{"compound": "α-cristobalite SiO₂(101) slab bearing 4.9 single silanols (≡Si-OH) per square nanometer of surface", "system": "band of the Hf-Cl stretch of Cl bonded to Hf (2 modes per cell) at the reacting site after the step O-HfCl3* + H2O2 → O-HfCl2(OOH)* + HCl (earlier: HfCl4 binds at O-H and loses Cl as HCl), 1.6 nm² supercell", "method": "HSE06-D3(BJ)", "remark": "the product may have lower forms", "avg. bond length (stretching bonds) [Å]": 2.363}